Computed values

r²SCAN+rVV10 gives the $\mathrm{S_{O}}$ defect in rhombohedral LiLa$_{2}$FeO$_{6}$ in #148 (16.7% S) (remark: not the ground state) a total spin magnetic moment of the cell of 3 μ_B and a largest atomic spin magnetic moment of 2.577 μ_B.

vdW-DF predicts that the $\mathrm{Si_{W}}$ defect in huanzalaite (magnesium tungstate) (1 in 4) has a total spin magnetic moment of the cell of 2 μ_B and a largest atomic spin magnetic moment of 0.615 μ_B.

r²SCAN+D3(BJ)-ATM gives the $\mathrm{Cl_{O}}$ defect in orthorhombic VOF$_{2}$ (vanadium oxydifluoride) in #34 (1 in 8) a total spin magnetic moment of the cell of 9 μ_B and a largest atomic spin magnetic moment of 1.429 μ_B.

DFT-PBEsol gives the neutral $\mathrm{V_{Ba}}$ defect (site 1 of 2) in hexagonal Ba$_{3}$As$_{2}$P in #189 (36-atom cell) (remark: doubtful: the moment doesn't fit the electron count, so bands are partly filled on this k-mesh) a total spin magnetic moment of the cell of 1.572 μ_B and a largest atomic spin magnetic moment of 0.117 μ_B.

N12 gives the $\mathrm{Co_{B}}$ defect in h-boron nitride (1 in 24) a total spin magnetic moment of the cell of 2 μ_B and a largest atomic spin magnetic moment of 1.398 μ_B.

DFT-PBEsol gives the $\mathrm{Si_{P}}$ defect (site 3 of 4) in tetragonal Ga$_{4}$Al$_{3}$P$_{7}$ in #119 (14.3% Si) (remark: doubtful) a total spin magnetic moment of the cell of 0.144 μ_B and a largest atomic spin magnetic moment of 0.053 μ_B.

HISS predicts that a neutral Pt vacancy in VPt2S4Te2 in P-1 (36-atom cell) has a total spin magnetic moment of the cell of 1.263 μ_B and a largest atomic spin magnetic moment of 1.768 μ_B.

DFT (LDA) predicts that the $\mathrm{Ir_{Si}}$ defect (site 1 of 2) in orthorhombic SiO$_{2}$ (silica) in #72 (8.33% Ir) has a total spin magnetic moment of the cell of 1 μ_B and a largest atomic spin magnetic moment of 0.610 μ_B.